Computed values

1. In4Al2B2Sb3As5 (No. 6): DFT (PBE) (remark: doubtful: it includes the strain energy of another functional's geometry) ΔE relative to the Amm2 configuration 9.345 meV per atom
2. ordered In0.75Ga0.25P (No. 215): HSEsol (remark: doubtful: it includes the strain energy of another functional's geometry) ΔE relative to the Amm2 configuration -7.750 meV per atom
3. BaSrZr2O6 (I4/mmm): DFT (PBEsol) ΔE relative to the Amm2 configuration 3.876 meV per atom
4. Ta3CN2 (No. 44): PET-OMat-S (machine-learned potential) ΔE relative to the Amm2 configuration 4.466 meV per atom
5. BAl3As4 (No. 215): DFT (PBEsol) ΔE relative to the Amm2 configuration -25.41 meV per atom
6. ordered In1.5Al0.5PN (No. 46): PET-MAD-S 1.6 (machine-learned potential) ΔE relative to the Amm2 configuration -39.83 meV per atom
7. Ga4NPAs2 (No. 38), Imm2 ordering, 50% unlike pairs: GFN1-xTB (tight binding) ΔE relative to the Amm2 configuration -0.002 meV per atom
8. Hf3SnO8 (C2/c): DFT-LDA ΔE relative to the Amm2 configuration -8.366 meV per atom
9. Nb2CN (Cmmm), Cmmm order: WC (remark: doubtful: it includes the strain energy of another functional's geometry) ΔE relative to the Amm2 configuration -7.103 meV per atom
10. KLaTi2O6 (No. 225): DFT (PBE) (remark: doubtful: the cells may differ in a second way, such as a distortion that only some of them made, so their differences needn't come from the stated change) ΔE relative to the Amm2 configuration 56.20 meV per atom
11. Nb2WCN2 (No. 8): vdW-DF-cx (remark: doubtful: it includes the strain energy of another functional's geometry) ΔE relative to the Amm2 configuration 6.293 meV per atom
12. ordered Mg0.25Cd0.5Zn0.25Se (No. 44): PBE+D3(BJ) ΔE relative to the Amm2 configuration 5.056 meV per atom
13. WMoO5 (No. 12), C2/m ordering, 86% unlike pairs: r2SCAN meta-GGA (remark: doubtful: it includes the strain energy of another functional's geometry) ΔE relative to the Amm2 configuration -14.14 meV per atom
14. WMoS3O (No. 74): DFT (PBEsol) (remark: doubtful: the cells may differ in a second way, such as a distortion that only some of them made, so their differences needn't come from the stated change) ΔE relative to the Amm2 configuration 66.46 meV per atom
15. Sr2ScNbO6 (No. 139): PBEsol0 (remark: doubtful: it includes the strain energy of another functional's geometry) ΔE relative to the Amm2 configuration -40.73 meV per atom
16. ordered Sc0.5In0.5N (No. 65): r2SCAN meta-GGA ΔE relative to the Amm2 configuration 5.988 meV per atom
17. ordered In0.5Ga0.5P0.75Sb0.25 (No. 35), Imm2 ordering: PBE0 (remark: doubtful: it includes the strain energy of another functional's geometry) ΔE relative to the Amm2 configuration -3.640 meV per atom
18. HfZrRe2Si2 (Pm): r2SCAN meta-GGA (remark: doubtful: it includes the strain energy of another functional's geometry) ΔE relative to the Amm2 configuration -0.326 meV per atom
19. Hf3ZrO8 (P-42m): DFT-LDA (remark: doubtful: it includes the strain energy of another functional's geometry) ΔE relative to the Amm2 configuration 0.029 meV per atom
20. Al4P3As (Pmm2): DFT (PBEsol) ΔE relative to the Amm2 configuration -0.684 meV per atom
21. MnFePtNi5 (Immm): PW91 (remark: doubtful: it includes the strain energy of another functional's geometry) ΔE relative to the Amm2 configuration 0.081 meV per atom
22. Ta2NbCN2 (No. 46): revTPSS (remark: doubtful: it includes the strain energy of another functional's geometry) ΔE relative to the Amm2 configuration -6.601 meV per atom